Q: What does GGA-PBEsol give for CaYPt$_2$ in Amm2?
A: The K$_0$ is 90 GPa.

Q: What does HSEsol give for Zr3Ti3CoSe2 in P-62m?
A: The K$_0$ is 154 GPa.

Q: What does MACE-MPA-0 (machine-learned potential) give for CoNiCu$_2$ in P3m1?
A: The K$_0$ is 160 GPa.

Q: What does PET-OMAD-S (machine-learned potential) give for TiNb$_2$Ge$_2$ in P4/mbm?
A: The K$_0$ is 158 GPa.

Task: estimate the MACE-MPA-0 (machine-learned potential) result for BaSrSn$_3$O$_8$ in Cm.
Answer: K$_0$ 97 GPa

Q: What does rVV10 give for Ga$_4$Se$_3$S in P$\bar{6}$m2?
A: The K$_0$ is 32 GPa.

Q: What does SevenNet-0 (machine-learned potential) give for LaSbP$_2$ in Cm?
A: The K$_0$ is 62 GPa.

Q: What does MACE-MPA-0 (machine-learned potential) give for Mo2CoRh5 in Amm2?
A: The K$_0$ is 289 GPa.

Q: What does PET-MAD-S 1.6 (machine-learned potential) give for Hf$_2$TaAu in P4/mmm (remark: doubtful: it relaxed to a cell whose proportions differ from the given one's by over 8%)?
A: The K$_0$ is 134 GPa.

Q: What does PET-OMat-S (machine-learned potential) give for CrCoNi$_2$ in P4/mmm?
A: The K$_0$ is 193 GPa.

Q: What does PET-OMat-S (machine-learned potential) give for KLi2LuSb2 in No. 12?
A: The K$_0$ is 25 GPa.

Task: estimate the GGA-PBEsol result for Cu$_3$Ta$_2$O$_8$ in P$\bar{1}$ (remark: not the ground state).
Answer: K$_0$ 117 GPa

Q: What does SevenNet-0 (machine-learned potential) give for Co$_6$HfZr$_2$Si$_6$ in Fmmm?
A: The K$_0$ is 174 GPa.

Q: What does r²SCAN give for Cr$_6$N$_2$AsP in I$\bar{4}$2m (remark: doubtful)?
A: The K$_0$ is 176 GPa.

Q: What does GGA-PBEsol give for MnSnSb2O8 in Cmmm (remark: not the ground state)?
A: The K$_0$ is 171 GPa.

Q: What does PET-OMAD-S (machine-learned potential) give for Sc$_5$SiSe$_4$ in I4/m?
A: The K$_0$ is 82 GPa.

Task: estimate the HSE result for SrMg4AgZn2 in R-3m.
Answer: K$_0$ 34 GPa

Task: estimate the PET-MAD-S 1.6 (machine-learned potential) result for K$_2$NaPb$_2$Cl$_8$ in P$\bar{1}$.
Answer: K$_0$ 9 GPa

Q: What does r²SCAN give for Li$_2$CdSiSe$_4$ in I$\bar{4}$2m?
A: The K$_0$ is 39 GPa.

Task: estimate the SevenNet-0+D3(BJ) (machine-learned potential) result for In$_2$Sb$_4$S$_8$ClF in Cm.
Answer: K$_0$ 32 GPa

Q: What does GGA-PBEsol give for HfZr$_3$Se$_4$H$_8$ in R3m?
A: The K$_0$ is 111 GPa.

Q: What does GGA-PBEsol give for Ti$_5$Pt$_4$Pd in P4/mmm?
A: The K$_0$ is 209 GPa.

Task: estimate the MACE-MPA-0 (machine-learned potential) result for Cu$_2$HgGeS$_2$Te$_2$ in Fmm2.
Answer: K$_0$ 47 GPa

Q: What does r²SCAN give for Tl2HgSnTe4 in No. 121?
A: The K$_0$ is 23 GPa.